{"formula": "diamond cubic elemental silicon", "sg": "Fd-3m", "case": "iron on a lattice site, charge +1, spin 3/2, about Cs symmetry, nucleus: Si with 4 Si at 2.32 to 2.36 Å, 3.95 Å from the atom with the most spin, mean of 2 alike", "xc": "PBEsol on HSE06 geometries", "remark": "not fully relaxed; another electronic state than HSE06's; may be spin-contaminated; not a gapped ground state in this method; sensitive to the k-mesh; the isotropic part lacks core polarization", "isotropic part of the ²⁹Si hyperfine tensor [MHz]": -5.71, "axial spin-dipolar term b of the ²⁹Si A-tensor (A∥ = a_iso + 2b) [MHz]": -1.54}
{"formula": "alpha-quartz silicon(IV) oxide", "case": "hafnium atom occupying a silicon lattice site neighboring a vacancy on the oxygen sublattice, charge +1, spin 1/2, about C1 symmetry, nucleus: Si with 3 O at 1.58 to 1.59 Å, with the most spin", "xc": "r2SCAN on HSE06 geometries", "remark": "this charge is never the stable one; the isotropic part lacks core polarization", "isotropic part of the ²⁹Si hyperfine tensor [MHz]": -360, "axial spin-dipolar term b of the ²⁹Si A-tensor (A∥ = a_iso + 2b) [MHz]": -29.9}
{"formula": "4H-carborundum", "case": "fluorine atom occupying a carbon lattice site neighboring a phosphorus atom occupying a silicon lattice site, 4H polytype, charge +1, spin 1/2, on the hexagonal site of Si and the quasi-cubic site of C, about C1 symmetry, nucleus: Si with 3 C at 1.86 to 1.88 Å, with the most spin", "xc": "PBEsol on HSE06 geometries", "remark": "the isotropic part lacks core polarization", "isotropic part of the ²⁹Si hyperfine tensor [MHz]": -313, "axial spin-dipolar term b of the ²⁹Si A-tensor (A∥ = a_iso + 2b) [MHz]": -47.2}
{"formula": "beta-Si3N4", "sg": "P63/m", "case": "vacancy of N next to a vacancy of Si, charge 0, spin 1/2, on the N site with 3 Si at a mean 1.73 Å, about Cs symmetry, nucleus: Si with 4 N at 1.63 to 1.77 Å, 4.28 Å from the atom with the most spin, mean of 2 alike", "xc": "HSE", "remark": "the isotropic part lacks core polarization", "isotropic part of the ²⁹Si hyperfine tensor [MHz]": 1.66, "axial spin-dipolar term b of the ²⁹Si A-tensor (A∥ = a_iso + 2b) [MHz]": -0.42}
{"formula": "sinoite (disilicon dinitride oxide)", "case": "vacancy on the oxygen sublattice neighboring a vacancy on the silicon sublattice, charge -1, spin 1/2, about C1 symmetry, nucleus: Si with 1 O at 1.64 Å and 3 N at 1.69 to 1.76 Å, 1.69 Å from the atom with the most spin", "xc": "r2SCAN on HSE06 geometries", "remark": "the isotropic part lacks core polarization", "isotropic part of the ²⁹Si hyperfine tensor [MHz]": 32.9, "axial spin-dipolar term b of the ²⁹Si A-tensor (A∥ = a_iso + 2b) [MHz]": -2.09}
{"formula": "zinc-blende Si0.5Ge0.5", "sg": "F-43m", "case": "vacancy on the germanium sublattice neighboring the fluorine interstitial, an ordered alloy, charge -1, spin 1, about Cs symmetry, nucleus: Si with 4 Ge at 2.40 Å, 6.09 Å from the atom with the most spin, mean of 2 alike", "xc": "PBEsol on HSE06 geometries", "remark": "the isotropic part lacks core polarization", "isotropic part of the ²⁹Si hyperfine tensor [MHz]": -7.30, "axial spin-dipolar term b of the ²⁹Si A-tensor (A∥ = a_iso + 2b) [MHz]": -0.72}